- Al2O3 on InGaZnO4 (both amorphous), added N atom (bonded to 1 N at 1.08 Å; 0.5 Å into the amorphous InGaZnO4 from the interface) at an O vacancy with 2 N in place of 2 O beside it (charge +6; 0.1 Å into the amorphous Al2O3 from the interface) in a stack: HSE06 (remark: one small model of the interface; includes a wider rearrangement of the stack; an unsure alignment; atoms move off their sites) q_N (IAO, ground state) 0.16 e
- Si3N4 on the polar faces of Al0.25Ga0.75N, N atom (bonded to 1 N at 1.65 Å, 2 Si at 1.75 to 1.86 Å and 1 Ga at 2.10 Å; 3.4 Å from the defect's centre; 1.3 Å into the amorphous Si3N4 from the interface at the metal face (0001) of Al0.25Ga0.75N) at an N dangling bond (backed by two Si and one Al) with Se in place of the N (charge +2; 1.4 Å into the amorphous Si3N4 from the interface at the metal face (0001) of Al0.25Ga0.75N) in a stack: HSE06 (remark: one small model of the interface; includes a wider rearrangement of the stack; its carriers may lie in a trap of the stack's own; a bond of the stack has broken) q_N (IAO, ground state) -0.69 e
- GaN capped with Si3N4 on its polar surfaces, N atom (bonded to 4 Si at 1.77 to 1.96 Å; 3.4 Å from the defect's centre; 3.6 Å into the amorphous Si3N4 from the interface at the Ga face (0001) of GaN) at an N vacancy (charge +3; 5.3 Å into the amorphous Si3N4 from the interface at the N face (000-1) of GaN) in a stack: HSE06 (remark: one small model of the interface; includes a wider rearrangement of the stack) q_N (IAO, ground state) -1.02 e